At the DFT (PBEsol) level, rhombohedral ordered Sc0.6In0.4N [No. 166] (+1.2% isotropic strain within the (0001) plane) shows a lattice parameter a of 3.273 Å, a lattice parameter c of 38.65 Å, a theoretical density of 6.038 g/cc, a ⟨d_NN⟩ of 2.269 Å, a distance from nitrogen to the closest atom in its first coordination shell of 2.249 Å and a longest N–neighbour distance in the first coordination sphere of 2.328 Å.

According to DFT (PBE), trigonal N3NbTi2 [No. 164] (under uniaxial strain of -0.75% in the [0001] direction) has a lattice parameter a of 3.040 Å, a lattice parameter c of 7.467 Å, a theoretical density of 6.408 g/cc, a ⟨d_NN⟩ of 2.134 Å, a distance from titanium to the closest atom in its first coordination shell of 2.116 Å and a longest Ti–neighbour distance in the first coordination sphere of 2.137 Å.